Simulation summary

orthorhombic Ti$_{2}$N$_{2}$O [Cmc2$_{1}$]
functional: r2SCAN
B$_{0}$: 92 GPa

RuRh2Ag [P3m1]
functional: PBEsol
B$_{0}$: 235 GPa